At the HSE06 level, an Al vacancy near the interface of SiO2 deposited on the polar faces of Al0.25Ga0.75N (1.4 Å into the Al0.25Ga0.75N from interface 2, the N face, (000-1), of Al0.25Ga0.75N against SiO2, at a site bonded to 4 N) (remark: one site in one model) shows a total spin magnetic moment (q = -3) of 0.00 Bohr magnetons and a shortest N-N distance across the vacancy in charge state -3 of 3.37 Å.